Within PET-MAD-S 1.6 (machine-learned potential), a neutral Si vacancy in Ge6SiC (R3m) (32-atom cell, from the pure elements) is found to have a ΔE_f of 3.4 eV. Within rVV10, a neutral native phosphorus interstitial in monoclinic AlPS4 (aluminum thiophosphate) (C2/m) (48-site supercell, all Δμ = 0 relative to the elemental phases) (remark: doubtful: the cell isn't fully relaxed) is found to have a ΔE_f of 2.2 eV. A neutral copper vacancy defect in 2H-copper gallium oxide (P63/mmc) (32-site supercell, all Δμ = 0 relative to the elemental phases) was studied in DFT (r2SCAN), where its ΔE_f equals 1.3 eV. Within PET-MAD-S 1.6 (machine-learned potential), neutral selenium on the silver site in monoclinic Ag2SbTe2Se (Cm) (36-site supercell, all Δμ = 0 relative to the elemental phases) is found to have a ΔE_f of 0.5 eV. A neutral scandium vacancy defect (10-fold site) in tetragonal Sc2BiO (P4/nmm) (32-site supercell, all Δμ = 0 relative to the elemental phases) was studied in hybrid DFT (HSE06) (remark: doubtful: it includes the strain energy of another functional's geometry), where its ΔE_f equals 0.8 eV. Within AM05, a neutral native potassium interstitial in monoclinic CsK3Au2Sb2 (Pm) (32-site supercell, all Δμ = 0 relative to the elemental phases) (remark: doubtful: it includes the strain energy of another functional's geometry) is found to have a ΔE_f of 1.2 eV. Within DFT-PBEsol, a neutral Ba interstitial in Ba3In2O5Se (P4/mmm) (33-atom cell, from the pure elements) (remark: doubtful) is found to have a ΔE_f of 3.6 eV. Within r2SCAN+SOC, a neutral barium vacancy defect (13-fold site) in orthorhombic Ba7Al4Ge9 (Fmm2) (40-site supercell, all Δμ = 0 relative to the elemental phases) is found to have a ΔE_f of 2.5 eV. Neutral scandium on the zirconium site in tetragonal ScZrS (P4/nmm) (24-site supercell, all Δμ = 0 relative to the elemental phases) was studied in DFT (r2SCAN), where its ΔE_f equals -0.3 eV. Within LAK, a neutral nitrogen interstitial defect in cubic CaRh2 (Fd-3m) (in the calcium-rich limit, using a cell of 24 atoms) (remark: doubtful: it includes the strain energy of another functional's geometry) is found to have a ΔE_f of 0.5 eV. A neutral tellurium vacancy defect (site 5 of 8) in monoclinic MgCd5Hg2Te8 (Pm) (32-site supercell, all Δμ = 0 relative to the elemental phases) was studied in PET-OMat-S (machine-learned potential), where its ΔE_f equals 0.1 eV. A neutral cobalt vacancy defect (site 1 of 2) in tetragonal NbW2MoCo8 (P-4m2) (24-site supercell, all Δμ = 0 relative to the elemental phases) was studied in PET-OMat-S (machine-learned potential), where its ΔE_f equals 1.4 eV. Within DFT (r2SCAN), a neutral gallium vacancy defect (site 2 of 5) in rhombohedral InGa5AlAs7 (R3m) (42-site supercell, all Δμ = 0 relative to the elemental phases) (remark: doubtful) is found to have a ΔE_f of 3.8 eV. Neutral scandium on the palladium site (14-fold site) in tetragonal Sc5RhPd4 (P4/mmm) (40-site supercell, all Δμ = 0 relative to the elemental phases) was studied in DFT-PBEsol (remark: doubtful: a label or description may not fit the structure that was computed), where its ΔE_f equals 2.5 eV. Within MS1, neutral silver on the nickel site in tetragonal Mg2NiAg (P4/mmm) (32-site supercell, all Δμ = 0 relative to the elemental phases) (remark: doubtful: it includes the strain energy of another functional's geometry) is found to have a ΔE_f of -0.2 eV. A neutral zirconium vacancy defect (site 3 of 3) in hexagonal HfZr5N6 (P-6m2) (48-site supercell, all Δμ = 0 relative to the elemental phases) was studied in BEEF-vdW (remark: doubtful: it includes the strain energy of another functional's geometry), where its ΔE_f equals 4.0 eV. Within DFT (r2SCAN), a neutral germanium vacancy defect (site 6 of 7) in rhombohedral Ge11Si (R3) (in the silicon-rich limit, using a cell of 48 atoms) is found to have a ΔE_f of 2.9 eV. A neutral barium vacancy defect in tetragonal BaRhAl6 (P4/mmm) (32-site supercell, all Δμ = 0 relative to the elemental phases) was studied in r2SCAN+SOC (remark: doubtful), where its ΔE_f equals 3.2 eV. Within r2SCAN+rVV10+SOC, a neutral N vacancy (site 4 of 6) in Ga4N3As (Pm) (32-atom cell, from the pure elements) (remark: doubtful: it includes the strain energy of another functional's geometry) is found to have a ΔE_f of 3.3 eV. Within DFT (r2SCAN), a neutral Mo vacancy in Y3MoC3 (Cmcm) (28-atom cell, from the pure elements) is found to have a ΔE_f of 5.3 eV. Within DFT (r2SCAN), a neutral native zinc interstitial in orthorhombic MgZnO2 (Pmc21) (32-site supercell, all Δμ = 0 relative to the elemental phases) is found to have a ΔE_f of 4.4 eV. A neutral tin vacancy defect (site 5 of 7) in monoclinic Sn7Si9 (Cm) (in the silicon-rich limit, using a cell of 48 atoms) was studied in r2SCAN+rVV10 (remark: doubtful: it includes the strain energy of another functional's geometry), where its ΔE_f equals 1.1 eV. A neutral Ag interstitial in Ca3Pd7Ag2 (C2/m) (36-atom cell, from the pure elements) was studied in DFT-PBEsol (remark: doubtful: it relaxed to a cell whose proportions differ from the given one's by over 8%), where its ΔE_f equals 0.9 eV. Neutral silicon on the tellurium site (site 1 of 2) in monoclinic Y4SiSbTe2 (P2/m) (32-site supercell, all Δμ = 0 relative to the elemental phases) was studied in PET-OMAD-S (machine-learned potential), where its ΔE_f equals 1.6 eV.